Relaxed structures from a DFT study of an N vacancy near the interface of amorphous Al2O3 on amorphous Si3N4

They can include metastable forms and reference structures, such as a clean host or a free molecule. Learned potentials proposed many of the starting structures, and made any amorphous part.

A periodic cell (Al104N143O156Si108, charge +3), relaxed in HSE06:
511
Lattice="11 11 0 -11 11 0 0 0 22.616" pbc="T T T"
Si 0.875 17.179 0.132
Si 0.874 6.179 0.191
Si 5.855 12.143 0.219
N -4.458 13.656 0.239
N 6.616 13.691 0.213
O 0.094 15.723 0.23
O 0.148 4.706 0.272
N 4.528 4.856 0.259
N 4.529 15.853 0.269
N -0.224 1.909 0.436
N -0.258 12.907 0.441
N 0.12 10.233 0.46
O 0.032 18.511 0.501
N 0.132 21.223 0.46
O -0.002 7.51 0.613
Si -0.859 8.882 0.672
Al -9.008 9.863 0.733
Al 2.035 9.884 0.745
Si 6.004 15.205 0.743
Si -0.852 19.865 0.731
N 2.343 3.183 0.804
N 2.291 14.212 0.774
Si -5.008 15.23 0.761
Al -2.181 2.371 0.963
Al -2.127 13.365 1.006
O -2.566 11.608 1.079
O 8.639 11.57 1.107
Si -7.805 12.697 1.091
Si 3.199 12.744 1.059
N 2.204 6.015 1.211
N 2.192 17.008 1.172
Si 3.172 4.61 1.285
N -4.334 9.436 1.296
N 2.005 11.601 1.305
Si 3.153 15.603 1.27
Si 3.303 7.312 1.411
N 6.922 9.151 1.373
N -8.987 11.566 1.37
Si 3.289 18.293 1.379
Si 0.33 0.635 1.532
Si 0.363 11.655 1.527
N -2.222 6.057 1.633
N -2.215 17.041 1.696
N 6.1 11.603 1.806
N -8.551 8.644 2.01
N 2.47 8.673 2.026
Si -3.101 10.385 1.983
Si 7.518 10.715 1.979
N -1.699 9.152 2.188
N -4.56 4.696 2.318
N -4.543 15.656 2.33
N -1.448 19.947 2.299
N -6.313 7.041 2.376
N 4.693 7 2.377
Si -5.176 8.403 2.478
Si 5.84 8.373 2.495
N -6.818 12.78 2.526
N 4.049 12.887 2.541
Si -2.849 4.757 2.645
Si -2.313 7.467 2.615
Si -2.384 18.505 2.635
N -2.155 3.189 2.673
N -2.152 14.143 2.695
Si -2.83 15.731 2.683
N 3.746 4.448 2.95
Si 4.914 11.418 3.033
N 3.685 15.496 2.957
N -6.231 9.61 3.098
N 4.811 9.614 3.08
Si 5.097 16.469 3.14
N -0.036 0.296 3.169
Si 5.143 5.48 3.175
N -0.046 11.334 3.156
N 7.046 7.511 3.327
N -3.894 7.563 3.267
Si -6.475 11.304 3.376
Si -7.874 9.189 3.464
Si 3.179 9.31 3.456
Si 9.711 10.11 3.605
N -2.886 10.807 3.644
N 8.116 10.789 3.629
Si -1.252 10.199 3.677
Si -7.549 13.928 3.71
Si 3.38 13.949 3.715
N 2.846 10.972 3.904
N 1.755 2.49 3.954
N -1.383 7.305 3.971
N -8.115 10.921 3.953
N 1.687 13.543 3.968
N 0.367 4.919 4.081
Si -9.662 11.842 4.099
Si 1.359 11.876 4.095
N -1.714 18.175 4.146
N 0.349 15.979 4.163
Si -2.113 3.122 4.423
N -2.562 5.062 4.398
N 5.627 11.733 4.538
Si -2.129 14.103 4.456
N -2.567 15.921 4.467
Si -0.815 5.858 4.638
N -5.394 11.699 4.575
Si -3.795 6.477 4.663
Si -0.894 16.825 4.741
Si -3.701 17.489 4.695
N -5.314 5.688 4.757
N -5.258 16.663 4.781
Si 0.743 3.579 4.948
Si -3.776 11.456 4.99
Si 7.233 11.456 4.963
Si 0.71 14.605 4.987
N -8.273 8.756 5.103
N 2.767 8.813 5.11
N -0.917 9.531 5.188
N -0.948 20.477 5.164
N -3.318 13.183 5.292
N 7.698 13.225 5.271
N -6.93 13.792 5.341
N 4.032 13.803 5.34
N -0.734 2.799 5.463
N -0.751 13.792 5.497
Si -1.635 7.998 5.574
Si 2.743 10.503 5.603
Si -8.263 10.429 5.691
N -9.804 11.198 5.694
N 1.191 11.268 5.708
Si -1.728 19.005 5.697
N -3.345 7.525 5.916
Si 4.908 12.404 5.892
Si -6.074 12.416 5.953
N -3.423 18.488 6.041
N -0.727 6.692 6.172
N -0.771 17.698 6.245
N -3.768 10.321 6.33
N 7.217 10.328 6.332
Si 5.235 5.554 6.407
Si -0.085 10.449 6.401
Si 5.199 16.535 6.403
Si -0.124 21.402 6.358
N 1.525 3.73 6.48
Si 2.966 7.843 6.476
N 1.501 14.734 6.52
Si 2.926 18.782 6.474
N -7.153 11.287 6.632
N 3.84 11.292 6.619
Si 3.194 3.461 6.682
N -6.38 7.246 6.688
N 4.644 7.257 6.72
Si 3.172 14.445 6.694
Si -3.798 13.923 6.821
Si 7.195 13.922 6.795
N 3.812 4.974 7.027
N 9.753 11.517 7.018
N 3.789 15.964 7.042
Si -3.798 8.68 7.065
Si 7.144 8.698 7.103
N -1.245 11.52 7.059
Si -0.947 2.18 7.154
N 1.857 6.737 7.214
N -4.914 12.646 7.2
N 6.069 12.656 7.167
Si -0.942 13.183 7.183
N 6.293 15.402 7.23
N 1.83 17.71 7.242
N -4.703 15.387 7.258
Si -2.618 10.7 7.547
Si 8.381 10.705 7.527
Si 0.178 6.504 7.55
N -2.19 8.996 7.642
N 8.806 8.993 7.621
N 0.465 9.427 7.636
Si 0.152 17.495 7.598
N 0.442 20.416 7.626
N -2.359 2.898 7.798
N -7.835 8.997 7.77
N 3.197 8.992 7.83
N -2.357 13.899 7.822
Si 0.897 3.926 8.109
N -7.482 13.534 8.105
N 3.509 13.53 8.121
Si 2.953 5.846 8.227
Si -6.446 8.02 8.207
Si 4.56 8.009 8.247
Si -7.459 11.845 8.234
Si 3.545 11.837 8.22
Si 0.889 14.926 8.15
Si 2.941 16.832 8.251
N 0.276 2.381 8.443
N -0.292 5.067 8.437
N -4.813 8.434 8.523
N 0.272 13.379 8.478
N -0.302 16.063 8.493
N 6.178 8.459 8.579
Si -0.826 8.855 8.62
Si -9.18 9.653 8.626
Si 1.844 9.653 8.643
Si -0.843 19.853 8.625
N -8.945 11.321 8.806
N 2.065 11.322 8.822
Si -4.716 12.124 8.844
Si 6.279 12.124 8.809
N 2.165 4.598 9.042
N -0.322 7.354 8.95
N -3.379 11.039 9.045
N 7.628 11.048 9.03
Si -4.948 15.079 9.034
Si 6.049 15.081 9.012
N -0.34 18.359 8.99
N 2.161 15.596 9.081
N 3.825 6.89 9.386
N -6.218 11.5 9.382
N 4.789 11.489 9.372
N 3.819 17.912 9.359
Si -2.694 3.264 9.46
N 6.718 13.568 9.543
Si -2.692 14.269 9.483
Si 3.275 3.434 9.582
N -3.485 4.831 9.557
N -4.277 13.567 9.575
Si 3.279 14.426 9.595
N -3.486 15.832 9.585
Si 1.19 1.539 9.668
Si 1.201 12.534 9.687
Si -0.402 6.018 9.934
N -1.081 9.783 9.973
N -6.325 15.316 9.996
N 4.679 15.327 9.983
Si -0.411 17.024 9.976
N -1.091 20.797 9.966
Si -4.806 8.445 10.272
Si 6.189 8.452 10.313
N 1.611 9.146 10.269
N 1.607 20.15 10.255
Si -2.609 10.328 10.437
Si 8.383 10.342 10.435
N 2.347 2.45 10.611
N 2.357 13.445 10.632
Al -7.928 8.124 10.693
Al 3.073 8.12 10.707
N -1.638 3.087 10.8
O -4.697 6.758 10.822
N -6.3 9.112 10.808
N -1.637 14.084 10.82
Si -3.326 5.751 10.885
O -1.768 6.17 10.91
O 6.303 6.76 10.852
N 4.698 9.114 10.858
Si -6.417 10.852 10.945
Si 4.592 10.861 10.945
Si -3.332 16.749 10.916
Si 0.299 21.053 10.948
N 0.274 0.842 10.959
Al 4.576 5.808 11.048
Si 0.306 10.048 10.957
N 0.277 11.835 10.971
Al 4.584 16.811 11.04
O -1.772 17.165 10.955
O 0.73 5.903 11.05
O 0.733 16.917 11.077
N -3.528 9.052 11.191
N 7.475 9.067 11.211
Si -1.157 1.615 11.555
Si -1.155 12.607 11.563
N -2.345 11.441 11.663
N 8.652 11.453 11.663
O 3.441 6.901 11.948
O -7.745 11.114 11.92
O 3.266 11.112 11.937
O 3.447 17.906 11.93
N -5.322 11.425 12.126
N 5.683 11.44 12.128
Al -8.355 12.766 12.303
Al 2.659 12.764 12.319
Al -1.763 4.03 12.395
O -3.334 4.992 12.423
O -0.008 9.591 12.429
Al -1.765 15.023 12.417
O -3.34 15.982 12.449
O -0.015 20.594 12.42
O 4.963 5.167 12.81
Al 0.943 5.804 12.755
O 4.963 16.173 12.798
Al 0.946 16.8 12.777
Al -3.643 11.309 12.885
Al 7.359 11.312 12.892
Al -3.701 8.465 12.97
Al 7.293 8.474 12.989
O -7.017 13.765 13.087
O 3.993 13.769 13.095
O -1.182 2.347 13.169
O -1.185 13.331 13.18
O 1.982 4.444 13.35
O -0.437 4.725 13.255
O -0.43 15.711 13.268
Al -6.253 10.238 13.398
Al 4.727 10.244 13.388
Al -5.656 12.754 13.427
Al 5.35 12.755 13.441
O 1.991 15.441 13.359
O -4.839 7.243 13.466
O 6.157 7.246 13.484
Al -6.701 7.253 13.468
Al 4.295 7.263 13.483
O 1.421 1.713 13.705
O 1.134 7.19 13.708
Al -1.067 9.722 13.714
O 1.429 12.705 13.711
O 1.144 18.19 13.719
Al -1.071 20.728 13.71
Al -4.51 5.494 13.805
O -2.126 8.269 13.8
Al -4.514 16.497 13.826
O -2.13 19.275 13.811
Al 0.614 3.372 13.912
Al 3.673 4.405 13.935
O -7.071 8.86 13.904
O 3.921 8.867 13.925
O -4.385 9.848 13.899
O 6.61 9.859 13.906
O -3.923 12.776 13.92
O 7.082 12.784 13.928
Al 0.63 14.363 13.916
Al 3.684 15.405 13.942
O -2.261 10.907 14.244
O 8.74 10.915 14.248
O -6.511 11.583 14.488
O 4.484 11.585 14.493
O 3.808 6.168 14.784
Al -2.201 12.714 14.819
Al 8.794 12.72 14.834
O 3.813 17.167 14.775
O 0.266 9.854 14.898
O 0.267 20.862 14.89
Al 0.881 8.191 15.019
Al -10.015 11.538 15.038
Al 0.993 11.528 15.042
Al 0.871 19.198 15.021
O -3.145 5.971 15.083
O -3.146 16.975 15.098
O -5.044 15.284 15.171
O 5.945 15.284 15.15
Al -2.182 7.416 15.389
Al -2.193 18.429 15.404
O -2.26 3.433 15.497
Al -3.542 10.262 15.55
O -2.262 14.42 15.488
Al 7.458 10.264 15.563
O -0.505 1.265 15.708
O 0.539 3.593 15.693
O 3.381 3.685 15.666
O -0.504 12.252 15.705
O 0.548 14.568 15.694
O 3.383 14.682 15.669
O -0.476 7.382 15.963
O -0.483 18.387 15.961
O -8.68 11.135 16.104
O 2.32 11.123 16.114
Al -3.552 4.571 16.174
Al 3.105 6.762 16.249
O 2.183 8.269 16.212
Al -6.763 11.265 16.197
Al 4.243 11.256 16.207
Al -3.534 15.574 16.191
Al 3.095 17.765 16.231
O 2.186 19.279 16.199
O -2.889 8.771 16.33
O 8.099 8.774 16.345
O -2.843 11.858 16.413
O 8.154 11.868 16.425
O -4.978 10.668 16.477
O 6.02 10.675 16.478
Al -6.057 14.467 16.499
Al 4.943 14.46 16.505
O 1.763 5.685 16.646
Al -0.942 14.568 16.638
O 1.752 16.683 16.611
Al -0.945 3.585 16.653
Al 1.966 3.928 16.692
Al 1.968 14.93 16.692
O -6.113 12.762 16.879
O 4.876 12.758 16.897
Al 0.174 6.296 17.199
Al 0.154 17.279 17.178
Al -8.696 9.721 17.255
Al 2.308 9.713 17.27
Al -1.101 11.802 17.342
Al -4.381 12.31 17.272
Al 6.612 12.303 17.295
O -1.217 5.197 17.386
Al 9.896 11.809 17.351
O -4.17 14.183 17.373
O 6.811 14.191 17.353
O -1.23 16.172 17.356
O -4.202 5.675 17.569
O -7.046 10.12 17.588
O 3.957 10.107 17.599
O -4.202 16.658 17.588
O 4.151 17.822 17.641
O 4.158 6.813 17.659
O -1.413 2.491 17.963
O -1.419 13.477 17.955
O -1.505 10.22 18.127
O 9.531 10.199 18.078
O -6.444 15.141 18.107
O 4.549 15.164 18.099
Al -5.161 6.966 18.226
Al 5.851 6.961 18.239
Al -2.813 8.941 18.194
Al 8.191 8.952 18.233
O 1.514 3.403 18.316
O -4.634 8.604 18.319
O 6.358 8.597 18.319
O 1.483 14.419 18.32
O 0.461 0.802 18.372
O 0.462 11.796 18.358
O 1.296 9.255 18.603
Al -5.584 10.11 18.58
Al 5.417 10.102 18.604
O 1.318 20.271 18.599
Al 6.316 15.319 18.738
O 0.752 6.44 18.849
O -2.049 7.464 18.843
O -4.276 11.39 18.826
O 6.712 11.382 18.845
Al -4.696 15.304 18.751
O 0.77 17.425 18.808
O -2.048 18.442 18.847
Al -1.787 5.756 19.34
Al 3.651 6.227 19.294
Al -0.027 10.294 19.3
Al 3.647 17.202 19.269
Al -0.052 21.28 19.282
Al 1.458 1.914 19.412
Al 1.472 12.903 19.406
Al -1.811 16.769 19.384
Al -1.797 3.145 19.52
Al -1.8 14.156 19.495
O -3.08 4.468 19.601
Al -7.009 14.371 19.642
Al 4.017 14.367 19.65
O -3.099 15.468 19.634
O -7.747 12.78 19.713
O 3.258 12.791 19.696
O -0.654 4.443 19.797
O -5.65 6.167 19.84
O -0.671 15.454 19.787
Al 1.249 18.812 19.838
O 5.356 6.149 19.854
Al 1.25 7.826 19.876
Al 1.09 15.79 19.904
Al 1.087 4.814 19.956
O 2.929 4.801 19.98
O 3.061 7.72 19.99
O 2.934 15.781 19.975
O 3.06 18.703 19.968
O 7.983 9.434 20.128
O -6.49 10.153 20.135
O -3.049 9.451 20.186
O 4.529 10.159 20.151
Al -3.037 11.313 20.204
O -5.312 14.388 20.22
O 5.701 14.429 20.191
Al 7.892 11.286 20.298
O -2.872 13.106 20.386
O 8.118 13.082 20.368
O -0.145 19.776 20.409
O -0.157 8.794 20.452
O 9.777 11.248 20.469
O -1.203 11.263 20.481
Al -1.805 8.164 20.6
Al -1.792 19.169 20.619
O -9.617 11.521 20.708
O 1.402 11.506 20.684
O 1.071 3.142 20.942
Al -7.751 11.283 20.891
Al 3.348 11.346 20.946
O 1.023 14.115 20.924
O -1.895 6.441 21.074
Al -6.923 8.679 21.137
O 1.13 17.288 21.147
O -1.908 17.432 21.106
O 1.114 6.331 21.204
Al 4.1 8.703 21.161
Al 7.224 14.4 21.212
Al -3.747 14.473 21.227
O -5.115 8.098 21.474
O 5.906 8.09 21.486
Al -0.085 0.5 21.715
O -4.283 11.142 21.654
Al -0.035 11.52 21.705
Al -5.687 6.323 21.816
Al 5.319 6.347 21.833
O 6.76 11.075 21.797
O -8.149 9.74 21.862
O 2.875 9.769 21.871
Al -3.966 9.297 22.034
O -4.163 5.275 22.199
Al 7.074 9.248 22.155
O -4.154 16.229 22.198
O -2.202 3.736 22.29
O -2.174 8.737 22.323
O -2.115 19.761 22.304
N -6.84 12.123 22.371
N 4.208 12.206 22.393
Si -5.214 12.28 22.36
O -2.243 14.715 22.364
Al -2.303 5.485 22.495
O -7.108 7.438 22.465
O 3.892 7.447 22.481
Si 0.828 3.232 22.591
Si 0.795 14.248 22.571
Al -2.243 16.485 22.562
